Computed values

crystal	symmetry	theory	result
Pd3PtB2	Pm	r²SCAN	ΔH_f -0.3 eV atom⁻¹
MgNb4O10	No. 1	G0W0@r2SCAN (with r2SCAN's spin-orbit coupling added)	calculated min. direct gap (G0W0, incl. SOC) 1.20 eV; calculated G0W0+SOC direct–fundamental gap difference 0.03 eV
ScRu3Be2Al6(10-11) slab	No. 191	r²SCAN	surface energy 2.0 J m-2
TiSn2O6	P42/mnm	an optimally tuned hybrid (PBE-based, with a spin-orbit correction)	calculated band gap indirectness (E_dir − E_g) from the optimally tuned hybrid 0.00 eV
ordered Hf0.25Ti0.75O2(001) slab	No. 8	r2SCAN+rVV10	surface energy 0.8 J m-2
Ta6MoN7(11-21) slab	No. 144	r²SCAN	surface energy 3.1 J m-2
Mo19N27	No. 157	r²SCAN	shear modulus G 208 GPa; Young's modulus (Y) 517 GPa
Ru3Ir	No. 221	r²SCAN	shear modulus G 231 GPa; Young's modulus (Y) 567 GPa
ordered In0.2Al0.8N	No. 4	r²SCAN	volume per atom 11 A^3/atom
ZnSn5(PO4)6	No. 146	HSE06	calculated smallest direct gap 5.20 eV; calculated band gap including spin-orbit coupling 5.11 eV
Ba4Sr2Mg2MnTiMo2O18	No. 71	r2SCAN+U	K_0 145 GPa
Mg2RhCuSb2	No. 122	r2SCAN+rVV10	K_0 92 GPa